| formula | symmetry | theory | remark | mixing energy relative to Co₂ZrSi₂ and Pd₂ZrSi₂ in the I4/mmm structure [meV/atom] |
|---|---|---|---|---|
| CoPdZrSi2 | F222 | AM05 | doubtful: it includes the strain energy of another functional's geometry | 56.68 |